First-principles data

At the GGA-PBEsol level, the band of the O-C stretch of CH3 bonded to O (mixed with the Si-O stretch of O bonded to C and Si; skeletal bend at Si bonded to four O; 8 modes per cell) on α-cristobalite SiO2(101) slab bearing 4.9 OCH3 per square nanometer of surface (1.6 nm² cell) (remark: not checked against measurements; rough, from few k-points) shows an infrared intensity (per cell, summed over both in-plane directions) of 210 km/mol.
According to GGA-PBEsol, the band of the bend of SiH bonded to Ge and two Si (2 modes per cell) at the reacting site after the step H* + H* → H2(g) (with one atom from each of two neighbouring top atoms that aren't dimerised (SiH-H and GeH-H); each site atom also has an outer H) on H-covered Si(001)-2×1 (2.4 nm² cell) (remark: not checked against measurements; the product may have lower forms; rough, from few k-points) has an infrared intensity (per cell, summed over both in-plane directions) of 770 km/mol.
At the rev-vdW-DF2 level, the band of the C-H stretch of CH3 bonded to N (the lower in wavenumber of 2 such; 2 modes per cell) at the reacting site after the step N-H* + SiMe3(NMe2) → N-SiMe2(NMe2)* + CH4 on β-Si3N4(0001) with 6.0 NH2/nm² and 6.0 NH/nm² (1.5 nm² cell) (remark: not checked against measurements; the product may have lower forms) shows an infrared intensity (per cell, field normal to the surface) of 120 km/mol.